Simulation summary

[r2SCAN+U+rVV10] CrCs₃Br₆ (No. 14): field gradient Vzz (Cr) = 0.30 ×10²¹ V/m², field gradient's asymmetry (Cr) = 0.58, quadrupole coupling size (Cr) = 1.08 MHz, highest NQR line (Cr) = 0.569 MHz
[r²SCAN] Co₁₁Er₃B₄ (No. 191): field gradient Vzz (B) = -0.30 ×10²¹ V/m², field gradient's asymmetry (B) = 0.00, quadrupole coupling size (B) = 0.291 MHz, highest NQR line (B) = 0.145 MHz
[r2SCAN+rVV10] BaKAs (No. 194): field gradient Vzz (K) = 1.83 ×10²¹ V/m², field gradient's asymmetry (K) = 0.00, quadrupole coupling size (K) = 2.67 MHz, highest NQR line (K) = 1.34 MHz, field gradient Vzz (Ba) = -3.97 ×10²¹ V/m², field gradient's asymmetry (Ba) = 0.00
[r²SCAN] MgZrRh (Pnma): field gradient Vzz (Mg) = 0.90 ×10²¹ V/m², field gradient's asymmetry (Mg) = 0.91, quadrupole coupling size (Mg) = 4.33 MHz, highest NQR line (Mg) = 1.16 MHz, field gradient Vzz (Zr) = 4.39 ×10²¹ V/m², field gradient's asymmetry (Zr) = 0.11